BEEF-vdW gives the (100) facet of Hf2PtAu (space group P21/m, no. 11) (film thickness 10.2 Å) (remark: doubtful: it includes the strain energy of another functional's geometry) a γ_surf of 1.7 J m⁻².

DFT-r2SCAN gives the (010) facet of Rh3CuZn2 (space group Cmmm, no. 65) (film thickness 6.3 Å) a γ_surf of 1.9 J m⁻².

DFT-PBEsol predicts that a (110)-cut slab of W2PtPd3 (ca. 9 Å thick, in the ordered crystal's own setting, outermost Pd sites occupied by Ni) has a calculated E_gap of 0.0 eV.

DFT (LDA) gives Pt2Cu3Al2 (space group R3m, no. 160) a density of states N(E) averaged over approximately EF ± 0.2 eV of 0.429 states/eV per atom.

DFT-r2SCAN predicts that substitutional Bi on the Rh site (BiRh) in MgRhF6 (space group R-3, no. 148) (1-in-4 replacement) has a lattice parameter along the a axis of 5.039 Å, a cell parameter along the c axis of 13.86 Å, an average distance from the dopant site to its 6 nearest neighbors of 2.121 Å and a relative change in volume per atom of 3.987 %.

PET-OMAD-S (machine-learned potential) gives Cs2KRbTe6 (space group Cm) a V/N of 40 Å³ per atom.

DFT-PBEsol gives the (110) facet of CaInClBr2 (space group Cmcm, no. 63) (film thickness 12.2 Å) an ionisation energy of 5.8 eV.

mBEEF gives the (010) surface of Pb2Cd2SnSe5 (space group R-3m) (8.4 Å film) (remark: doubtful: it includes the strain energy of another functional's geometry) a γ_surf of 0.1 J m⁻².

PET-OMAD-S (machine-learned potential) predicts that substitutional Ge on the C site (GeC) (site 6 of 6) in Ta2NbSi3C6 (space group P3m1, no. 156) (1-in-24 replacement) has an energy of substitution of 2.3 eV.

r²SCAN+D3(BJ) gives a neutral Ru vacancy (VRu) in Zr6RuIn (space group R-3, no. 148) (32 atoms per supercell, pure elements as reference) (remark: doubtful: it includes the strain energy of another functional's geometry) an energy of formation of 3.0 eV.

DFT-HSE06 predicts that BeCd3S4 (space group P-43m, no. 215) has a calculated largest Eg near the Fermi energy of 2.751 eV and a calculated gap between the highest occupied and lowest unoccupied levels of 2.751 eV.

DFT-PBEsol predicts that Sc5Rh4Sn (space group P4/mmm, no. 123) has a lowest optical-branch frequency at the BZ center (negative for an imaginary mode) of 46.03 cm-1.

r²SCAN+rVV10 predicts that a neutral Mo vacancy (VMo) (site 3 of 3) in ZrMo3S6Te2 (space group P3m1, no. 156) (36 atoms per supercell, pure elements as reference) has an energy of formation of 4.1 eV.

DFT-HSE06 gives the (010) facet of InGa3N3As (space group Cm, no. 8) (film thickness 5.2 Å) an E_vac − E_CBM of 4.4 eV.

DFT-PBEsol predicts that substitutional Tl on the Al site (TlAl) in YAg8Al4 (space group C2/m, no. 12) (1-in-8 replacement) has an energy of substitution of 1.3 eV.

DFT-r2SCAN gives the (010) facet of Ag2HgGeS3Te (space group Cm, no. 8) (film thickness 12.0 Å) an ionisation energy of 5.9 eV.

DFT (LDA) predicts that the (101) facet of Rb2PdI6 (space group I4/m, no. 87) (film thickness 12.7 Å) has an ionisation energy of 5.6 eV.

HISS+SOC gives the (100) surface of Ba2LaRh (space group P4/nmm) (12.3 Å film) (remark: doubtful: it includes the strain energy of another functional's geometry) a γ_surf of 0.6 J m⁻².

TPSS predicts that a nanosheet of SnTeS4 (space group Pmn21, no. 31) (3 ML) has a direction-averaged hole mass mh (harmonic mean) of 0.557 m_e.

DFT-HSE06 gives the (110) facet of Y5Ag (space group P4/mmm, no. 123) (film thickness 10.0 Å) (remark: doubtful: it includes the strain energy of another functional's geometry) a γ_surf of 0.9 J m⁻².

When bulk ZnTiO3 (R-3) is measured, the band gap is 3.1 eV. DFT-HSE06 gives the (010) surface of ZnTiO3 (space group P-1) (9.7 Å film) a calculated smallest valence-to-conduction band gap at the same k-point of 5.142 eV.

DFT-PBEsol gives Mg2Au2Ag (space group P4/mbm) (remark: without LO-TO splitting) a top zone-centre optical mode of 306 cm-1.

BLYP+D3 predicts that the (11-20) facet of RbTlS (space group P3m1, no. 156) (film thickness 10.7 Å) (remark: doubtful: it includes the strain energy of another functional's geometry) has a γ_surf of 0.4 J m⁻².

DD-r²SCANH predicts that Se substituting for O in RaPdO2 (space group Cmcm) (1 in 16) has a calculated largest Eg near the Fermi energy of 2.793 eV and a calculated gap between the highest occupied and lowest unoccupied levels of 2.793 eV.

r²SCAN+SOC predicts that Sc5Pd4Au (space group P4/mmm, no. 123) has a density of states N(E) averaged over approximately EF ± 0.4 eV of 0.660 states/eV per atom.

DFT-HSE06 gives Co substituting for Ta (site 2 of 2) in 6R-TaSe2 (space group R3m) (1 in 8) (remark: doubtful: it includes the strain energy of another functional's geometry) an energy of substitution of 2.5 eV.

DFT-PBEsol gives substitutional Bi on the Cd site (BiCd) in wurtz-stannite Cu2CdSnS4 (1-in-4 replacement) a calculated gap between the highest occupied and lowest unoccupied levels of 0.000 eV.

DFT-HSE06 predicts that Zn4SSe3 (space group P3m1, no. 156) has a lattice parameter along the a axis of 3.978 Å and a cell parameter along the c axis of 13.05 Å.

DFT-HSE06 gives substitutional Ge on the N site (GeN) (site 2 of 2) in orthorhombic MgSiN2 (space group Pna21, no. 33) (1-in-16 replacement) an energy of substitution of 7.0 eV.

DFT-HSE06 gives a neutral Zr vacancy (VZr) (site 1 of 2) in Zr2GaN (space group R3m, no. 160) (supercell size: 28 atoms) a density of states N(E) averaged over approximately EF ± 0.4 eV of 0.308 states/eV per atom.

DFT (LDA) predicts that a neutral Zn vacancy (VZn) (next to 6 Ag, 2 Al and 4 Zn) in Ag3Zn4Al2 (space group C2/m, no. 12) (36 atoms per supercell, pure elements as reference) (remark: doubtful: it includes the strain energy of another functional's geometry) has an energy of formation of 0.8 eV.

DFT-PBEsol gives the (11-20) facet of Na5HCl4 (space group R-3m, no. 166) (film thickness 5.8 Å) a γ_surf of 0.4 J m⁻².